{"compound": "Ti₂Co₄AgAl(100) surface", "space_group": "Cmmm", "system": "15.1 Å thick film", "method": "DFT-PBEsol", "density of electronic states g(E) within roughly 0.2 eV on either side of the Fermi level [states/eV per atom]": 0.567}
{"compound": "orthorhombic Cu2GeSe3", "space_group": "Imm2", "method": "DFT (r2SCAN)", "remark": "doubtful: it includes the strain energy of another functional's geometry", "formation energy [eV atom⁻¹]": -0.29, "measured": "formation enthalpy -173.9 kJ/mol (298 K, EMF)"}